Computed values

Task: estimate the HSE06 on r2SCAN geometries result for α-Ga2O3:Zr (R-3c) with Zr_Ga on 6.25% of Ga sites, 2.6×10²¹ cm⁻³ (neutral dopants in a periodic supercell, undoped r2SCAN lattice parameters, without SOC) (remark: not checked against measurements).
Answer: mean energy Ed − Ev of the Zr-derived d level within the conduction band 6.87 eV, bottom of the Zr d level in the conduction band, measured from the valence band maximum 6.77 eV, upper edge of the zirconium d resonance in the conduction band with respect to the valence-band maximum 6.98 eV, fractional occupation of the Zr d level in the conduction band 0.0 % and projection of the conduction-band Zr d level onto the Zr atom 73 %